Calculated properties

Q: What does BEEF-vdW, on RPBE's structures give for the (010) surface of Hf2Si3S [No. 63] (slab: large)?
A: The ΔE_ads of O* (DFT, BEEF-vdW) is 0.96 eV.

Q: What does r²SCAN+U give for Sm2MnScO6 [No. 2]?
A: The energy relative to competing phases is 25 meV per atom.

Q: What does r²SCAN give for Zr2Co2In [No. 127]?
A: The volume is 17.4 Å³ per atom.

Q: What does r²SCAN+rVV10 give for K5Pd7Sc5Te19 [No. 156]?
A: The theoretical band gap is 0.00 eV.